DFT results

hexagonal BiInO2 (#194); r²SCAN; mean atomic volume 17 A^3/atom
monoclinic InBr2Cl (#5); r2SCAN+rVV10; mean atomic volume 29 A^3/atom
AgIn0.5Al0.5O2 (#166), random alloy; r²SCAN; mean atomic volume 13 A^3/atom
monoclinic PuS2I2 (#12); r2SCAN+rVV10; mean atomic volume 34 A^3/atom
Ca0.508Ba0.492O (Fm-3m), random alloy; r²SCAN; mean atomic volume 18 A^3/atom
V0.25Cr0.75 (#229), random alloy; r²SCAN; mean atomic volume 13 A^3/atom
Ni0.333Mg0.667Ta2O6 (#136), random alloy; r2SCAN+U; mean atomic volume 11 A^3/atom
Sr1.5Ba1.5V2O8 (R-3m), random alloy; r²SCAN; mean atomic volume 15 A^3/atom
GaInSb (Ga fraction 0.489) (#216), random alloy; r2SCAN+rVV10; mean atomic volume 32 A^3/atom
(Zr0.75Hf0.25)2Si (#140), random alloy; r²SCAN; mean atomic volume 19 A^3/atom
monoclinic La2MgPtO6 (#14); r²SCAN; mean atomic volume 12 A^3/atom
TiPt1.5Ir1.5 (#221), random alloy; r²SCAN; mean atomic volume 15 A^3/atom